clean (111) surface of copper in comparison with amorphous SiO2 bearing 4.1 OH per square nanometer, initial uptake of HfCl4 after the inhibitor 1,3-dimethylimidazol-2-ylidene (100 Pa; a layer with a one-molecule gap in each cell wherever it stays, which leaves SiO2 with none), partial pressure of the precursor: 10 Pa / transition-state theory on r2SCAN+rVV10 (no better than guessing on published processes) (remark: this method missed its lab check on sticking probabilities; first steps on ideal surfaces, not a film's selectivity; one patch of a glass that a learned potential made; the limits are for a further step that takes 1 s or no time; the slab has a lower form; this approach missed its lab check on selectivity; uptake on Cu(111) is rough; uptake on SiO2 may be too high) / lower limit of log10 of the uptake-rate ratio Cu(111)/SiO2 at 250 °C -3.7 / lower limit of log10 of the uptake-rate ratio Cu(111)/SiO2 at 350 °C -5.7 / upper limit of log10(R_Cu(111)/R_SiO2) for uptake at 250 °C 0.0 / upper limit of log10(R_Cu(111)/R_SiO2) for uptake at 350 °C 0.0